{"formula": "Lu2PtH2Se", "sg": "R3m", "xc": "r2SCAN+D3", "average volume per atom [A^3/atom]": 15}